Simulation summary

Q: What does DFT-PBEsol give for TiV4C4 [C2/m]?
A: The mass per unit volume is 5.63 g/cm^3, the formation energy ΔE$_{cp}$ relative to the most competing phases is 12 meV/atom and the N(E$_{F}$) is 0.41 per eV per atom.

Q: What does Boltzmann equation in PET-OMat, on a structure that the potential relaxed and DFT didn't give for MnSiTeO$_{6}$ [#149] (temperature: 300)?
A: The mean phonon thermal conductivity κ$_{ph}$ at 300 K from the Peierls-Boltzmann equation with a learned interatomic potential is 8.85 W/m·K, the largest eigenvalue of the κ$_{l}$ tensor at 300 K (MLIP + BTE) is 10.66 W/m·K, the lattice thermal conductivity along the least conductive direction at 300 K (BTE, machine-learned potential) is 5.23 W/m·K, the highest-to-lowest directional ratio of lattice thermal conductivity κ$_{l}$ at 300 K obtained by solving the BTE with a machine learning potential (MLP) is 2.04, the mean phonon thermal conductivity κ$_{ph}$ at 300 K for isotopically pure material (Boltzmann transport, machine-learned force field) is 8.96 W/m·K and the MLIP-predicted mean relative line width of the phonon modes at 300 K from the Peierls-Boltzmann equation is 1.20 %.